| Compound | Space group | Method | Mean distance between the yttrium site and the 6 closest atoms [angstrom] |
|---|---|---|---|
| Ba2Y2Ag2SeS5 | Cm | DFT-r2SCAN | 2.794 |
| monoclinic Sc1 Se3 Y1 | P21/m, No. 11 | DFT-HSE06 | 2.881 |